monoclinic NaLi$_{3}$H$_{4}$Se$_{4}$ (C2, no. 5); DFT-r2SCAN; avg. distance from Li to its 12 NNs 3.120 Å; avg. distance from Na to its 12 NNs 3.119 Å
orthorhombic Li$_{5}$AgCu$_{4}$ (Cmmm, no. 65); DFT-r2SCAN; avg. distance from Li to its 12 NNs 2.749 Å